Computed values

Calculations on Ti4Li3O8 in R-3m with r2SCAN yield a computed band gap of 0.00 eV. With Boltzmann equation in r2SCAN+rVV10, we obtain for MgKBO3 in P2_13 (temperature: 300) a mean lattice thermal conductivity in r2SCAN with dispersion forces at 300 K of 2.65 W/(m K), a lattice thermal conductivity in its worst direction at 300 K by the Boltzmann equation in r2SCAN of 2.65 W/(m K), a ratio of the best direction's lattice thermal conductivity to the worst's at 300 K by the Boltzmann equation in r2SCAN of 1.00, a mean width of the phonons, as a share of their frequency, at 300 K by the Boltzmann equation in r2SCAN of 2.80 % and a share of the lattice thermal conductivity that is tunnelling between modes at 300 K by the Boltzmann equation in r2SCAN of 14.00 %. With r2SCAN, we obtain for a NbMgB4(210) slab in Pmma a work function of 4.21 eV. With r2SCAN, we obtain for NbTiBaKO6 in Pm (remark: without LO-TO splitting) a highest zone-center phonon of 838 cm-1.